Computed values

MnTiF6 (P-1)
functional: DFT-r2SCAN
atomic volume: 13.8 Å^3/atom

cubic AgAlHfPd (P-43m)
functional: DFT-PBEsol
atomic volume: 16.7 Å^3/atom